Within r2SCAN meta-GGA, an O atom (bonded to 3 Ga at 1.86 to 1.96 Å) in amorphous oxide with a metal composition of In:Ga:Zn = 1:4:1 (defect-free, quenched sample 7) (remark: such values missed their lab check; a learned potential made the glass) is found to have a ¹⁷O quadrupolar coupling constant C_Q of 6.58 MHz and an electric field gradient asymmetry parameter of 0.24. An O atom (bonded to 1 In and 2 Ga; 3.92 Å from the defect) at interstitial H (charge -1; as a hydroxyl; nearest metals Ga at 2.3 Å, Ga at 2.5 Å, In at 2.6 Å, Ga at 2.6 Å and In at 2.9 Å) in amorphous InGaO_x (In/Ga = 1/1) was studied in LAK on r²SCAN geometries (remark: such values missed their lab check; a learned potential made the glass; metals trap two of the electrons, and in HSE06 such forms are almost never as stable as charge +1; includes a lasting rearrangement of the glass), where its ¹⁷O quadrupolar coupling constant C_Q equals 2.78 MHz. Within HSE06 on r²SCAN geometries, an O atom (bonded to 1 In and 2 Ga; to 2 In and 2 Ga without the defect; 3.70 Å from the defect) at interstitial H (charge +1; as a hydroxyl; nearest metals Ga at 2.4 Å, In at 2.6 Å, In at 2.7 Å, In at 2.9 Å and In at 3.1 Å) in amorphous InGaO_x (In/Ga = 3/1) (remark: such values missed their lab check; a learned potential made the glass) is found to have a ¹⁷O quadrupolar coupling constant C_Q of 4.88 MHz. Within LAK on r²SCAN geometries, an O atom (bonded to 3 In and 1 Zn; 3.93 Å from the defect) at interstitial H (charge -1; as a hydroxyl; nearest metals Zn at 2.5 Å, In at 2.6 Å, In at 2.6 Å, In at 2.7 Å and In at 3.1 Å) in amorphous InZnO_x (In/Zn = 5/1) (remark: such values missed their lab check; a learned potential made the glass; it may ionize in a larger cell; metals trap two of the electrons, and in HSE06 such forms are almost never as stable as charge +1; includes a lasting rearrangement of the glass) is found to have a ¹⁷O quadrupolar coupling constant C_Q of -1.81 MHz. An O atom (bonded to 2 Ga and 1 Zn at 1.81 to 1.95 Å) (the lower in coupling of 2 such) in amorphous GaZnO_x (Ga/Zn = 1/1) (defect-free, quenched sample 7) was studied in r2SCAN meta-GGA (remark: such values missed their lab check; a learned potential made the glass), where its ¹⁷O quadrupolar coupling constant C_Q equals 4.27 MHz and its electric field gradient asymmetry parameter equals 0.37. An O atom (bonded to 3 In; 2.52 Å from the defect) at an O vacancy holding one H (charge -1; as H on metal; the missing O was bonded to 4 In; nearest metals In at 1.7 Å, In at 2.4 Å, In at 2.5 Å, In at 2.5 Å and Zn at 2.8 Å) in amorphous InZnO_x (In/Zn = 2/1) was studied in HSE06 on r²SCAN geometries (remark: such values missed their lab check; a learned potential made the glass; it may ionize in a larger cell; metals trap two of the electrons, and in HSE06 such forms are almost never as stable as charge +1; includes a lasting rearrangement of the glass), where its ¹⁷O quadrupolar coupling constant C_Q equals 3.87 MHz. Within r2SCAN meta-GGA, an O atom (bonded to 2 In, 1 Ga and 1 Zn; 2.65 Å from the defect) at an O vacancy holding one H (charge +1; as H on metal; the missing O was bonded to 1 In and 2 Ga; nearest metals Ga at 1.9 Å, Ga at 2.2 Å, In at 2.8 Å, In at 3.4 Å and In at 3.5 Å) in amorphous oxide with a metal composition of In:Ga:Zn = 3:1:1 (remark: such values missed their lab check; a learned potential made the glass) is found to have a ¹⁷O quadrupolar coupling constant C_Q of -2.62 MHz and an electric field gradient asymmetry parameter of 0.18. Within HSE06 on r²SCAN geometries, an O atom (bonded to 2 Ga and 1 Zn at 1.84 to 2.08 Å) in amorphous Ga-Zn oxide (Ga:Zn = 5:1) (defect-free, quenched sample 8) (remark: such values missed their lab check; a learned potential made the glass) is found to have a ¹⁷O quadrupolar coupling constant C_Q of 5.42 MHz. Within r2SCAN meta-GGA, an O atom (bonded to 3 Ga and 1 Zn; 2.60 Å from the defect) at an O vacancy (charge 0; the missing O was bonded to 2 Ga and 1 Zn; nearest metals Ga at 1.5 Å, Ga at 1.5 Å, Zn at 2.3 Å, Ga at 2.9 Å and Ga at 3.3 Å) in amorphous GaZnO_x (Ga/Zn = 2/1) (remark: such values missed their lab check; a learned potential made the glass) is found to have a ¹⁷O quadrupolar coupling constant C_Q of 4.31 MHz and an electric field gradient asymmetry parameter of 0.59. An O atom (bonded to 1 In and 3 Zn; 3.52 Å from the defect) at interstitial H (charge +1; as a hydroxyl; nearest metals Zn at 2.4 Å, Zn at 2.4 Å, Zn at 2.5 Å, Zn at 2.6 Å and In at 2.6 Å) in amorphous InZnO_x (In/Zn = 1/2) was studied in HSE06 on r²SCAN geometries (remark: such values missed their lab check; a learned potential made the glass; the sign means little, as η is near 1), where its ¹⁷O quadrupolar coupling constant C_Q equals -1.83 MHz. An O atom (bonded to 4 In; 3.50 Å from the defect) at an O vacancy holding two H (charge +2; as one H on metal and a hydroxyl; the missing O was bonded to 1 In and 2 Zn; nearest metals Zn at 1.9 Å, Zn at 2.0 Å, In at 2.1 Å, In at 3.3 Å and Ga at 3.4 Å) in amorphous oxide with a metal composition of In:Ga:Zn = 3:1:2 was studied in r2SCAN meta-GGA (remark: such values missed their lab check; a learned potential made the glass), where its ¹⁷O quadrupolar coupling constant C_Q equals 4.44 MHz and its electric field gradient asymmetry parameter equals 0.33. An O atom (bonded to 1 In and 2 Ga; 2.96 Å from the defect) at interstitial H (charge -1; as a hydroxyl; nearest metals Ga at 2.6 Å, Ga at 2.6 Å, In at 2.6 Å, Ga at 2.6 Å and In at 2.7 Å) in amorphous oxide with a metal composition of In:Ga:Zn = 3:2:1 was studied in r2SCAN meta-GGA (remark: such values missed their lab check; a learned potential made the glass; it may ionize in a larger cell; metals trap two of the electrons, and in HSE06 such forms are almost never as stable as charge +1), where its ¹⁷O quadrupolar coupling constant C_Q equals 5.69 MHz and its electric field gradient asymmetry parameter equals 0.49. Within LAK on r²SCAN geometries, an O atom (bonded to 2 In and 2 Zn; 2.71 Å from the defect) at an O vacancy holding two H (charge +2; as one H on metal and a hydroxyl; the missing O was bonded to 2 In, 1 Ga and 1 Zn; nearest metals In at 2.2 Å, Zn at 2.2 Å, In at 2.3 Å, Ga at 2.3 Å and In at 3.4 Å) in amorphous oxide with a metal composition of In:Ga:Zn = 5:1:3 (remark: such values missed their lab check; a learned potential made the glass) is found to have a ¹⁷O quadrupolar coupling constant C_Q of -2.30 MHz. Within LAK on r²SCAN geometries, an O atom (bonded to 2 In and 1 Ga; 2.77 Å from the defect) at an O vacancy (charge +2; the missing O was bonded to 4 In; nearest metals In at 2.3 Å, In at 2.3 Å, In at 2.5 Å, In at 2.7 Å and Ga at 3.8 Å) in amorphous InGaO_x (In/Ga = 2/1) (remark: such values missed their lab check; a learned potential made the glass) is found to have a ¹⁷O quadrupolar coupling constant C_Q of 5.08 MHz. Within HSE06 on r²SCAN geometries, an O atom (bonded to 4 Zn; 3.44 Å from the defect) at interstitial H (charge +1; as a hydroxyl; nearest metals Zn at 2.4 Å, In at 2.7 Å, In at 2.7 Å, Zn at 2.9 Å and Zn at 3.0 Å) in amorphous oxide with a metal composition of In:Ga:Zn = 2:1:3 (remark: such values missed their lab check; a learned potential made the glass) is found to have a ¹⁷O quadrupolar coupling constant C_Q of -2.43 MHz. An O atom (bonded to 3 Ga; 3.79 Å from the defect) at interstitial H (charge -1; as H on metal; nearest metals Ga at 1.5 Å, Ga at 2.7 Å, Ga at 2.9 Å, In at 3.2 Å and Ga at 3.3 Å) in amorphous In-Ga oxide (In:Ga = 1:5) was studied in HSE06 on r²SCAN geometries (remark: such values missed their lab check; a learned potential made the glass; usually not the lowest form at this charge; includes a lasting rearrangement of the glass), where its ¹⁷O quadrupolar coupling constant C_Q equals 7.29 MHz. Within HSE06 on r²SCAN geometries, an O atom (bonded to 3 In; 2.24 Å from the defect) at an O vacancy with one H 4.0 Å away (charge -1; as H on metal; the missing O was bonded to 2 In and 1 Ga; the metals nearest to the vacant site are Zn at 1.7 Å, In at 2.0 Å, In at 2.5 Å, Zn at 3.0 Å and Ga at 3.5 Å) in a-InGaZnO4 model prepared by cooling at 270 K/ps (remark: such values missed their lab check; a learned potential made the glass; it may ionize in a larger cell; metals trap two of the electrons, and in HSE06 such forms are almost never as stable as charge +1) is found to have a ¹⁷O quadrupolar coupling constant C_Q of 5.80 MHz. Within HSE06 on r²SCAN geometries, an O atom (bonded to 2 In and 2 Zn; 2.92 Å from the defect) at an O vacancy holding one H (charge +1; as H on metal; the missing O was bonded to 3 In and 1 Zn; nearest metals Zn at 2.0 Å, In at 2.3 Å, In at 2.4 Å, In at 2.8 Å and In at 2.8 Å) in amorphous oxide with a metal composition of In:Ga:Zn = 5:1:6 (remark: such values missed their lab check; a learned potential made the glass; the sign means little, as η is near 1) is found to have a ¹⁷O quadrupolar coupling constant C_Q of 2.40 MHz. An O atom (bonded to 1 In, 1 Ga and 2 Zn; 3.51 Å from the defect) at interstitial H (charge +1; as a hydroxyl; nearest metals Zn at 2.3 Å, Zn at 2.4 Å, Ga at 2.8 Å, Zn at 3.1 Å and Ga at 3.2 Å) in amorphous oxide with a metal composition of In:Ga:Zn = 1:1:2 was studied in HSE06 on r²SCAN geometries (remark: such values missed their lab check; a learned potential made the glass), where its ¹⁷O quadrupolar coupling constant C_Q equals 4.16 MHz. An O atom (bonded to 3 In and 1 Ga; 3.01 Å from the defect) at interstitial H (charge -1; as a hydroxyl; nearest metals Ga at 2.4 Å, In at 2.6 Å, In at 2.7 Å, In at 2.7 Å and In at 3.2 Å) in amorphous oxide with a metal composition of In:Ga:Zn = 10:1:1 was studied in HSE06 on r²SCAN geometries (remark: such values missed their lab check; a learned potential made the glass; metals trap two of the electrons, and in HSE06 such forms are almost never as stable as charge +1; includes a lasting rearrangement of the glass), where its ¹⁷O quadrupolar coupling constant C_Q equals -4.13 MHz. An O atom (bonded to 2 In and 2 Zn; 2.76 Å from the defect) (the higher in coupling of 2 such) at an O vacancy holding two H (charge 0; as two H on metals; the missing O was bonded to 2 In and 2 Zn; nearest metals In at 2.0 Å, Zn at 2.1 Å, Zn at 2.2 Å, In at 2.9 Å and Ga at 3.1 Å) in amorphous oxide with a metal composition of In:Ga:Zn = 1:1:4 was studied in HSE06 on r²SCAN geometries (remark: such values missed their lab check; a learned potential made the glass; the sign means little, as η is near 1), where its ¹⁷O quadrupolar coupling constant C_Q equals 3.19 MHz. Within HSE06 on r²SCAN geometries, an O atom (bonded to 3 Ga; 3.50 Å from the defect) at interstitial H (charge -1; as a hydroxyl; nearest metals Ga at 2.5 Å, Ga at 2.6 Å, In at 2.8 Å, In at 3.0 Å and In at 3.1 Å) in amorphous InGaO_x (In/Ga = 1/2) (remark: such values missed their lab check; a learned potential made the glass; metals trap two of the electrons, and in HSE06 such forms are almost never as stable as charge +1; includes a lasting rearrangement of the glass) is found to have a ¹⁷O quadrupolar coupling constant C_Q of 5.99 MHz. An O atom (bonded to 1 Ga and 3 Zn at 1.90 to 2.12 Å) in amorphous oxide with a metal composition of In:Ga:Zn = 1:3:6 (defect-free, quenched sample 7) was studied in HSE06 on r²SCAN geometries (remark: such values missed their lab check; a learned potential made the glass), where its ¹⁷O quadrupolar coupling constant C_Q equals 1.34 MHz. Within LAK on r²SCAN geometries, an O atom (bonded to 1 In and 2 Ga; 2.99 Å from the defect) at interstitial H (charge -1; as H on metal; nearest metals In at 1.9 Å, In at 1.9 Å, In at 2.8 Å, Ga at 3.0 Å and Ga at 3.1 Å) in amorphous oxide with a metal composition of In:Ga:Zn = 2:3:1 (remark: such values missed their lab check; a learned potential made the glass; usually not the lowest form at this charge; includes a lasting rearrangement of the glass) is found to have a ¹⁷O quadrupolar coupling constant C_Q of 4.35 MHz.